{"compound": "SrPd2ZnAl (100)", "space_group": "No. 119", "system": "4.2-Å-thick slab", "method": "OFR2", "average DOS within approximately ±0.2 eV of the Fermi level [states/eV per atom]": 0.347}